Simulation summary

With r2SCAN+rVV10, we obtain for bis(ethylcyclopentadienyl)manganese adsorbed on methylated a-SiO$_{2}$ (SiOCH model) with 2.8 Si-CH$_{3}$ and 1.4 OH per nm² (surface cell area 1.45 nm²) (remark: includes a change of spin, on which the methods differ by about 1 eV; one patch of a glass that a learned potential made; the slab may have a lower form) a supercell dipole moment change due to adsorption, positive when the positive end points to the vacuum of 0.09 e Å, a ΔZPE for adsorption of 0.11 eV and a harmonic-limit adsorption entropy at 250 °C, 1 bar of -249 J/(mol K).